{"formula": "Sr(0001) [P63/mmc]/TiAl3(112) [I4/mmm] interface", "xc": "r2SCAN+rVV10", "work of separation [J/m²]": 1.56, "shortest distance across [Å]": 3.08, "contact potential [eV]": -1.41}
{"formula": "Fm-3m CaF2(111) on R-3m RbHoO2(0001), fit 2", "xc": "r2SCAN+rVV10", "work of separation [J/m²]": 0.129, "shortest distance across [Å]": 3.18, "interface dipole [eV]": 0.191}
{"formula": "Rh(001) on MgGa2O4(001) (spinel structure)", "xc": "r2SCAN+rVV10 with HSE06 band edges", "electron barrier [eV]": 2.05}
{"formula": "P-3m1 MgCl2(0001) on P42/mnm GeO2(110)", "xc": "r2SCAN+rVV10 with HSE06 band edges", "valence offset (film less substrate) [eV]": 0.436, "conduction offset (film less substrate) [eV]": 3.69}
{"formula": "P-4m2 AlGaAs2(100) [zincblende (110)] on R-3m CuGaO2(01-12)", "xc": "r2SCAN+rVV10", "work of separation [J/m²]": 0.832, "shortest distance across [Å]": 1.84, "interface dipole [eV]": 0.394}
{"formula": "Al(110) [Fm-3m]/NaI(110) [Fm-3m] interface, fit 3", "xc": "r2SCAN+rVV10", "remark": "this method failed a lab check: work of separation", "work of separation [J/m²]": 0.307}
{"formula": "Cu2Mg11S12", "sg": "P-3m1", "xc": "r²SCAN", "bulk modulus [GPa]": 80}
{"formula": "P4/mmm BaNb4O6(001) on P21/m MoTe2(001)", "xc": "r2SCAN+rVV10", "work of separation [J/m²]": 0.801, "shortest distance across [Å]": 3.41, "contact potential [eV]": -3.40}
{"formula": "ordered Zr0.25Ti0.75FeSb", "sg": "P-43m, cubic", "xc": "r²SCAN", "bulk modulus [GPa]": 104}
{"formula": "GaAs1−xSbx (x = 0.9375)/InxAl1−xAs (x = 0.25), strained to In0.8125Ga0.1875As0.3125P0.6875 (110)", "xc": "HSE06+SOC", "electron barrier from the first layer into the second [eV]": 0.127, "hole barrier from the first layer into the second [eV]": 1.27, "calculated first layer's gap [eV]": 0.384, "calculated second layer's gap [eV]": 1.78}
{"formula": "TiGe2 on Ga2AsP(001)", "xc": "r2SCAN with HSE06 band edges", "remark": "this method failed a lab check: a barrier's change between two contacts on one III–V crystal; this method failed a lab check: a barrier's change between two nitrides or other such compounds on Si or Ge", "electron barrier [eV]": 0.938, "hole barrier [eV]": 0.869}
{"formula": "HgCdTe2(001) [P-4m2] [zincblende (100)]/Mg2NF(001) [I41/amd] interface", "xc": "r2SCAN+rVV10", "work of separation [J/m²]": 0.447, "shortest distance across [Å]": 2.29, "interface dipole [eV]": 0.877}
{"formula": "CaSe(100) [Fm-3m]/RbGeI3(110) [Pm-3m] interface, fit 2", "xc": "r2SCAN+rVV10", "work of separation [J/m²]": 0.208, "shortest distance across [Å]": 3.18, "interface dipole [eV]": 0.000314}
{"formula": "C2/m NbTe2(20-1) on P63/mmc Re(0001)", "xc": "r2SCAN+rVV10", "work of separation [J/m²]": 1.77, "shortest distance across [Å]": 2.67, "contact potential [eV]": -0.0143}
{"formula": "two-layer PtO2", "xc": "r2SCAN+rVV10", "remark": "this method failed a lab check: normal stiffness", "normal stiffness [GPa/nm]": 136}
{"formula": "Pnma Li3PO4(101) on F-43m InP(100)", "xc": "r2SCAN+rVV10 with HSE06 band edges", "valence offset (film less substrate) [eV]": -3.61, "conduction offset (film less substrate) [eV]": 2.98}
{"formula": "Ru(10-11) [P63/mmc]/LaCuOSe(101) [P4/nmm] interface", "xc": "r2SCAN+rVV10", "shortest distance across [Å]": 2.07, "interface dipole [eV]": 1.34}
{"formula": "Na3As(0001) [P63/mmc]/TiCoSb(100) [F-43m] interface", "xc": "r2SCAN+rVV10 with HSE06 band edges", "valence offset (film less substrate) [eV]": 0.0570, "conduction offset (film less substrate) [eV]": -0.627}
{"formula": "Rh(111) on MgAl2O4(001) (spinel structure)", "xc": "r2SCAN+rVV10", "remark": "this method failed a lab check: a work of adhesion's change between two substrates", "work of separation [J/m²]": 1.00, "work of adhesion (at most twice the metal's surface energy) [J/m²]": 0.998, "contact angle [degrees]": 129}
{"formula": "Ta5C4N", "sg": "I4/m, tetragonal", "xc": "r²SCAN", "net magnetic moment [μB per atom]": 0.0}
{"formula": "TlInO2(OH)2", "sg": "Pm", "xc": "an estimate of the branch point (r2SCAN)", "height of the branch point above the valence-band top [eV]": 2.70}
{"formula": "P-3m1 MgCl2(0001) on P-3m1 BaMg2Bi2(0001)", "xc": "r2SCAN+rVV10 with HSE06 band edges", "valence offset (film less substrate) [eV]": -5.82, "conduction offset (film less substrate) [eV]": 0.615}
{"formula": "Ar(110) [Fm-3m]/Si2N2O(110) [Cmc21] interface", "xc": "r2SCAN+rVV10", "work of separation [J/m²]": 0.102, "shortest distance across [Å]": 3.21, "interface dipole [eV]": -0.0436}
{"formula": "tungsten trioxide (WO3)", "sg": "Pnma, orthorhombic", "xc": "r²SCAN", "net magnetic moment [μB per atom]": 0.0}